According to r2SCAN+rVV10, the reaction O-H* + ZrCl4 → O-ZrCl3* + HCl (first ligand exchange) on Si(100)-2×1 surface with one OH and one H per dimer and all OH groups aligned on one side of the row (cell area 1.18 nm²) (remark: so low a frequency is only rough) has a transition-state ν_imag (lower bound) of 129 cm-1.

At the r2SCAN+rVV10 level, the etch step (*N)3Si(NH2) + HF(g) → (*N)2SiF(NH2) + *NH (HF breaking the Si-N back bond) on amorphous Si3N4 with 4.3 NH2 and 4.3 NH per nm² (at the Si that starts bonded to N at 1.72, N at 1.75, N at 1.77 and N at 1.77 Å, whose 1.77 Å bond breaks, 1.16 nm² cell) (remark: one patch of a glass that a learned potential made; one site of one small amorphous model; the saddle covers only a later part of the step; the surface is metastable, as it has a lower form; so low a frequency is only rough) shows a transition-state imaginary frequency ν‡ (lower limit) of 158 cm-1.